First-principles data

At the revTPSS level, a sheet of In2SeS (remark: doubtful) shows an electron affinity of 4.16 eV.
At the PBE0@PBE level, the (0001) surface of CO2 [P3121] (6.1 Å film) shows an electron affinity of 2.89 eV.
According to rev-vdW-DF2, an isolated sheet of W2S3Se [Pm, no. 6] (2-layer slab) (remark: doubtful) has an electron affinity of 4.60 eV.
According to r²SCAN+rVV10, an isolated sheet of BiSb3Te6 [Cm, no. 8] (number of layers: 1) has an electron affinity of 4.18 eV.
According to vdW-DF2, a sheet of MgCdCl4 has an electron affinity of 3.66 eV.
According to PBEsol, the BaSrCl4(101) surface [P4/mmm, no. 123] (film thickness 4.1 Å) has an electron affinity of 2.02 eV.
According to HSE06, an isolated sheet of Sn2Pt2Se3S5 (remark: doubtful) has an electron affinity of 4.60 eV.
At the HSE06@PBE level, the MgZnO2(11-20) surface [P3m1, no. 156] (film thickness 6.6 Å) shows an electron affinity of 3.39 eV.
According to PBE+D3, an isolated sheet of BiSbS3 [C2/m, no. 12] (number of layers: 1) has an electron affinity of 4.76 eV.
At the PBE0@PBE level, the zinc-blende SiGe(110) surface (11.9 Å layer with hydrogen surface passivation) shows an electron affinity of 2.88 eV.
According to PBE, the (110) surface of InTiF4 [P-43m] (7.2 Å film) has an electron affinity of 2.93 eV.
According to PBE+D3(BJ), the (110) surface of zinc-blende GaP [F-43m] (9.6 Å film) has an electron affinity of 4.38 eV. As measured, it has an electron affinity of 3.45 eV (single crystal, (110) face, cleaved surface, approximate preliminary value, photoemission).